Computed values

Q: What does RPA@r²SCAN give for Mo2NbTa4 (Cmmm, no. 65)?
A: The mixing enthalpy with respect to P6/mmm Ta4Nb3 and P6/mmm Ta4Mo3 is 0.079 meV atom⁻¹.